Computed values

Ru4Nb5Si4 in I4/m was studied in r²SCAN, where its CIE 1976 lightness equals 82, its CIELAB a* equals -1, its CIE b* equals 5 and its C* equals 5. NiLuC2 in Amm2 was studied in r²SCAN, where its CIE 1976 lightness equals 70, its CIELAB a* equals 0.00, its CIE b* equals 10 and its C* equals 10.